Compound; Space group; Case; Functional; Remark; EA [eV]; measured
Mg2ZnS2Se; Cmc2_1; (110) surface plane, 12.0 Å film; HSE; -; 3.09; -
SrMg2P2; P-3m1; (11-20) surface plane, 8.6 Å film; mBEEF; -; 2.48; -
Pb7S3Se4; C2/m; (100) surface plane, 8.6 Å film; TM; -; 3.94; -
Hf3Zr2SSe9; Cm; two-dimensional crystal, 1 layer; r²SCAN+D3(BJ); -; 5.06; -
CdZn2Te3; Cmc2_1; (100) surface plane, 6.6 Å film; GGA-PBEsol; -; 3.51; -
AcPtI; -; Br(I) center in a sheet, 12.5% Br; r²SCAN; -; 3.91; -
ZnAs2; P43212; (001) surface, 19.3 Å film; GGA-PBEsol; -; 3.69; -
BaO6Cl2; Fdd2; (010) surface plane, 6.7 Å film; r²SCAN; -; 1.56; -
RbLiBr2; P4/nmm; (100) surface, 10.0 Å film; r²SCAN; -; 1.46; -
Te2Se; -; Se(Te)^× center (3-fold site) in a sheet, 48-atom cell; HISS; doubtful; 4.93; -
ZnTe; R-3m; two-dimensional crystal, 3 layers; LDA; -; 3.87; ZnTe (zincblende, F-43m): electron affinity = 3.53 eV (300 K)
ScInCrF6; C2; (100) surface plane, 11.6 Å film; r²SCAN+rVV10; -; 2.87; -
CdHgOSe; Pca2_1; (100) surface plane, 6.7 Å film; HSE12s+SOC; doubtful: this k-mesh is coarse for a metal; 4.53; -
GaSF; Pnnm; two-dimensional crystal, 1 layer; r²SCAN; -; 4.52; -
Ag2TeI6; P-31m; two-dimensional crystal, 1 layer; r²SCAN+D3(BJ); -; 4.33; -
SnGe4S2Te3; R3m; (11-20) surface plane, 8.1 Å film; HSE; -; 3.79; -